We ran r2SCAN+rVV10 on CdGaSbS (Pmn2<sub>1</sub>) and found that its magnetization M is 0.0 μ_B/atom.

When Rb<sub>2</sub>MgHgCdTe<sub>4</sub> (I222) is calculated with r2SCAN+rVV10, the magnetization M is 0.0 μ_B/atom.

When Fe<sub>8</sub>Al<sub>18</sub>Si<sub>5</sub> (R-3) is calculated with DFT-r2SCAN, the magnetization M is 0.0 μ_B/atom.

When NdTaO4 (Cmc21) is calculated with r2SCANh (remark: 4f moments left out), the magnetization M is 0.0 μ_B/atom.

When Zn<sub>2</sub>Sn<sub>2</sub>SbAs<sub>3</sub> (C2) is calculated with r2SCAN+rVV10, the magnetization M is 0.0 μ_B/atom.

When TiNb<sub>2</sub>SbTe<sub>6</sub> (Fmm2) is calculated with r2SCAN+rVV10, the magnetization M is 0.0 μ_B/atom.

We ran r2SCAN+U on LaCu<sub>2</sub>O<sub>4</sub> (Pmmm) and found that its magnetization M is 0.0 μ_B/atom.

When Sn<sub>5</sub>S<sub>6</sub> (C2/m) is calculated with r2SCAN+rVV10, the magnetization M is 0.0 μ_B/atom.

When Zn<sub>3</sub>In<sub>2</sub>As<sub>2</sub>Se<sub>2</sub>S (Imm2) is calculated with DFT-r2SCAN, the magnetization M is 0.0 μ_B/atom.

When Mg<sub>5</sub>Al<sub>6</sub>O<sub>14</sub> (P1) is calculated with DFT-r2SCAN, the magnetization M is 0.0 μ_B/atom.

When Tl<sub>2</sub>Pt<sub>3</sub>S<sub>4</sub> (Fddd) is calculated with DFT-r2SCAN, the magnetization M is 0.0 μ_B/atom.

When Tl<sub>2</sub>MgNiAl<sub>10</sub>F<sub>36</sub> (P-1) is calculated with DFT-r2SCAN (remark: the magnetic order is undecided), the magnetization M is 0.0 μ_B/atom.

When Sr<sub>6</sub>Ca<sub>2</sub>YO<sub>9</sub> (R-3) is calculated with r2SCAN+rVV10, the magnetization M is 0.0 μ_B/atom.

When CuSeS (P2<sub>1</sub>3) is calculated with DFT-r2SCAN, the magnetization M is 0.0 μ_B/atom.

We ran r2SCAN+rVV10 on Rb2Mn3Te4 (Ibam) and found that its magnetization M is 0.0 μ_B/atom.

When KLaSe<sub>2</sub> (R-3m) is calculated with r2SCAN+rVV10, the magnetization M is 0.0 μ_B/atom.

When La<sub>4</sub>As<sub>2</sub>O<sub>4</sub>S<sub>5</sub> (P1) is calculated with r2SCAN+rVV10, the magnetization M is 0.0 μ_B/atom.

We ran r2SCAN+U on orthorhombic SnWO<sub>4</sub> and found that its magnetization M is 0.0 μ_B/atom.

When Ga2GeS (I-42d) is calculated with DFT-HSE06, the magnetization M is 0.0 μ_B/atom.

We ran HSEsol on RbTlHg<sub>2</sub>Cl<sub>6</sub> (P4/mmm) and found that its magnetization M is 0.0 μ_B/atom.

When TiWC<sub>2</sub> (P6<sub>3</sub>/mmc) is calculated with DFT-r2SCAN, the magnetization M is 0.0 μ_B/atom.

When HfRuP (P-62m) is calculated with DFT-r2SCAN, the magnetization M is 0.0 μ_B/atom.

We ran r2SCAN+U on Mg<sub>2</sub>Ni<sub>4</sub>SiO<sub>8</sub> (I4/mmm) and found that its magnetization M is 0.0 μ_B/atom.

When TaNiB<sub>2</sub> (Pnma) is calculated with DFT-PBEsol, the magnetization M is 0.0 μ_B/atom.

We ran r2SCAN+rVV10 on MgGa<sub>2</sub>Te<sub>4</sub> (Pc) and found that its magnetization M is 0.0 μ_B/atom.

We ran r2SCAN+rVV10 on AgGe<sub>2</sub>SbTe<sub>4</sub> (R3m) and found that its magnetization M is 0.0 μ_B/atom.

When Co<sub>2</sub>Al<sub>4</sub>O<sub>9</sub> (P-3c1) is calculated with DFT-r2SCAN, the magnetization M is 0.0 μ_B/atom.

When Ra<sub>2</sub>Pb (Fm-3m) is calculated with DFT-HSE06, the magnetization M is 0.0 μ_B/atom.

When GaN (R3m) is calculated with DFT-r2SCAN, the magnetization M is 0.0 μ_B/atom.

When ZnAs<sub>2</sub> (P4<sub>1</sub>2<sub>1</sub>2) is calculated with DFT-r2SCAN, the magnetization M is 0.0 μ_B/atom.

When TiSnCl6 (R-3) is calculated with r2SCAN+rVV10, the magnetization M is 0.0 μ_B/atom.

We ran DFT-PBEsol on MnP-type NiSi (Pnma) and found that its magnetization M is 0.0 μ_B/atom.